Calculated properties

Task: estimate the HSE06 result for Nb24Te7Br (space group Cmmm) (far pair).
Answer: density of states within about 0.4 eV of the Fermi level 0.469 states/eV per atom

Task: estimate the HSE06 result for substitutional Nb on the Ta site (8-fold site) in Ta3Ru4Al (space group R-3m) (site fraction 1/12).
Answer: density of states within about 0.4 eV of the Fermi level 0.540 states/eV per atom

Task: estimate the PBEsol result for In3Al2N4As (space group Cm).
Answer: density of states within about 0.4 eV of the Fermi level 0.073 states/eV per atom

Q: What does PBEsol give for substitutional Ca on the Ba site in Ba2Mg17 (space group R-3m) (site fraction 1/4)?
A: The density of states within about 0.4 eV of the Fermi level is 0.513 states/eV per atom.

Task: estimate the r²SCAN+D3(BJ)-ATM result for neutral Pt on the Al site (4-fold site) in Sr2Pt4GaAl3 (space group P-4m2) (30 atoms per supercell).
Answer: density of states within about 0.4 eV of the Fermi level 0.418 states/eV per atom

Q: What does PBEsol give for substitutional Pt on the Ni site in Ir3Ni (space group P4/mmm) (site fraction 1/8)?
A: The density of states within about 0.4 eV of the Fermi level is 1.158 states/eV per atom.

Task: estimate the BEEF-vdW result for a neutral Ga monovacancy (next to 4 Ga, 2 Hf and 6 Ti) in HfTi5Ga6 (space group Immm) (36 atoms per supercell).
Answer: density of states within about 0.4 eV of the Fermi level 0.776 states/eV per atom

Q: What does r2SCAN give for Mg3YScCo2 (space group C2/m)?
A: The density of states within about 0.4 eV of the Fermi level is 0.738 states/eV per atom and the energy of mixing from Mg3Y2Co2 and Mg3Sc2Co2 in the Cmmm structure is 14.38 meV/atom.

Task: estimate the HSE06 result for Ti6RuAlC4 (space group P-6m2).
Answer: density of states within about 0.4 eV of the Fermi level 0.294 states/eV per atom

Q: What does r²SCAN+SOC give for Au substituting for Pt (next to 12 Pt) in Pt7Pd (space group Fm-3m) (1 in 28)?
A: The density of states within about 0.4 eV of the Fermi level is 1.364 states/eV per atom.

Q: What does PBEsol give for neutral Sc on the Pt site in Sc3PtC (space group Imma) (30 atoms per supercell)?
A: The density of states within about 0.4 eV of the Fermi level is 0.860 states/eV per atom.

Task: estimate the HSEsol result for substitutional La on the Sr site (site 2 of 2) in BaSr2Cu (space group R3m) (site fraction 1/14).
Answer: density of states within about 0.4 eV of the Fermi level 0.896 states/eV per atom